{"compound": "NbPdSi", "space_group": "Pnma, no. 62", "system": "(001) biaxial strain, ε = +1%", "method": "DFT (LDA)", "density of states within about 0.4 eV of the Fermi energy [states/eV per atom]": 0.573}